Computed values

TASK predicts that oxygen interstitial near the heterointerface of an amorphous HfO₂ film on amorphous In₃GaZn₂O₈ (1.0 Å into the amorphous HfO2 from interface 1, bonded to 2 Hf + 1 O + 1 Zn at charge +2, bonded to 1 Hf + 1 In + 1 Zn at charge -2) (remark: one site in one model; one charge is only metastable; the glass itself may hold the carrier; includes a wider rearrangement of the stack; the defect moves or rebonds away from this site; not converged with the cell's size; the same calculation in HSE06 missed its lab check) has a (+2/+1) charge transition level above the a-In₃GaZn₂O₈ VBM of -0.91 eV.
r²SCAN molecular dynamics predicts that a recoiling Mg atom in cubic MgO (Fm-3m) (bonded to 6 O, 184-atom cell at 0 K, kicked along [-1 0.09 0.76], 37° from pointing at a bonded neighbour, on a line that passes 0.5 Å from the Mg atom 2.9 Å ahead) (remark: this method missed its lab check in oxides; the damage is inferred, as a replacement chain ran right across the periodic cell; from the kinematics of one head-on collision with a free atom) has a lowest Xe ion impact energy that can deliver the threshold recoil for any residual damage of 134 eV and a threshold electron energy for any lasting knock-on damage of 520 keV.
LC-ωPBE-D3(BJ)/SMD//B3LYP-D4 with no outer waters gives the aqueous conversion of [Ru(C4H3O6)(OH)(H2O)2] (octahedral, triplet, ligand bound by 1 alcohol O and 2 carboxyl O, protonated at alcohol O) to [Ru(C4H4O6)(OH)2(H2O)] (trigonal bipyramidal, singlet, ligand bound by 1 alcohol O and 1 carboxyl O, protonated at alcohol O and carboxyl O) (balanced by liquid water; ligand, in any protonation state: L-tartrate) (remark: not checked against measurements) a ΔG°(25 °C) of 19.7 kJ/mol.
optB86b-vdW on r²SCAN geometries predicts that the point defect Nb_{Al} in cubic AlMo₃ (Pm-3n) (remark: not checked against measurements) has a dissolution energy of Nb with elemental bulk Nb and Al as reference states of 1.60 eV.
r²SCAN+rVV10 predicts that the reaction CH3* + H* → CH4(g) (recombinative desorption) at facing atoms of two dimer rows (Ge-CH3 and Sn-H) on otherwise clean Ge(001)-2×1 (2.56 nm² cell) (remark: not checked against measurements) has a reaction energy to the separated products of 0.17 eV, a reaction energy with products still adsorbed of 0.07 eV and an energy required to desorb the gaseous product of 0.10 eV.
optB86b-vdW on r²SCAN geometries gives the point defect Sb_{Al} in cubic AlRu (Pm-3m) (rich limits set by the pure elements or spontaneous vacancies, ignoring other compounds) (remark: not checked against measurements) a Sb impurity formation energy in the Ru-rich limit, referenced to bulk Sb of -0.19 eV and a Sb impurity formation energy in the Al-rich limit, referenced to bulk Sb of 1.06 eV.
r²SCAN with a full core hole predicts that an O atom (of a hydroxyl; neighbours Zn at 1.93 Å (which has 4 O), Zn at 1.94 Å (4 O); H at 0.983 Å; 0.98 Å from the defect) at interstitial H (charge +1; as a hydroxyl; nearest metals Zn at 2.4 Å, Ga at 2.5 Å, Zn at 2.5 Å, In at 2.9 Å and In at 3.1 Å) in non-crystalline In–Ga–Zn oxide with [In]:[Ga]:[Zn] = 3:2:1 (1 eV broadening, energy scale calibrated to ZnO's measured peak) (remark: not checked against measurements; a learned potential made the glass) has an absolute height of the 1st of 3 peaks in the oxygen K-edge absorption spectrum of 1.28 Mb, a cross section at the 2nd of 3 maxima in the O K-edge NEXAFS of 0.78 Mb and a σ_abs at the 3rd of 3 O K-edge peaks of 0.51 Mb.
ωB97M-V//PBE0-D3(BJ) gives the gas-phase reaction SnCp2 → SnCp + Cp (remark: not checked against measurements) a G(products) − G(reactants) at 700 K and 1 bar of 136 kJ/mol.
DFT (PBEsol) gives the P21/c monoclinic phase of HfO₂ with Sc dopants on 3.12% of cation sites and V co-dopants on 3.12% (stress-free, one quasi-random Hf30ScVO64 cell) (remark: not checked against measurements) a minimum pseudocubic lattice parameter of 5.085 angstrom, an intermediate pseudocubic lattice parameter of 5.164 angstrom and a longest pseudocubic lattice parameter of 5.265 angstrom.
rev-vdW-DF2 gives Ti(N(CH₃)₂)2Cl₂(ads) → Ti(N(CH₃)₂)Cl₂(ads) + N(CH₃)₂(ads) on the Si/Ti-terminated Ti₅Si₃(0001) surface (remark: this method puts whole depositions too far uphill; the program warned about an electronic state) a Δ_rE for separately adsorbed species of -1.01 eV.
r²SCAN on HSE06 geometries predicts that the Al_{Si}–Al_{Si} center in 3C-SiC (F-43m) (3C polytype, charge -1, spin 1/2, about C2v symmetry, nucleus: C with 2 Si at 1.83 Å and 2 Al at 2.01 Å, with the most spin) (remark: in a test radical the isotropic part was over 25% off the all-electron value) has a carbon-13 contact hyperfine coupling of 43.5 MHz and a dipolar ¹³C hyperfine coupling constant T (A∥ = a_iso + 2T) of 33.3 MHz.
hybrid DFT (HSE06) gives the C_{O}–Ta_{Hf} center in monoclinic HfO₂ (P2₁/c) (charge -2, spin 1/2, on the O site with 4 Hf at a mean 2.20 Å, about C1 symmetry) an integrated spin density summed over all C sites of 0.01 electrons, an integrated spin density summed over all Hf sites of 0.14 electrons, an integrated spin density summed over all O sites of 0.23 electrons and an integrated spin density summed over all Ta sites of 0.61 electrons.